Calculations on interstitial O atom in the vicinity of the a-Al2O3/a-InGa3Zn2O8 interface (2.9 Å deep in the amorphous Al2O3 measured from interface #2, number of Al bonds 4 for charge +2 e and 3 for charge -2 e) with DFT-r2SCAN (remark: one site in one model; one charge is only metastable; the glass itself may hold the carrier; the same calculation in HSE06 missed its lab check) yield a transition level above valence band of amorphous InGa3Zn2O8 (+1/0) of -0.40 eV.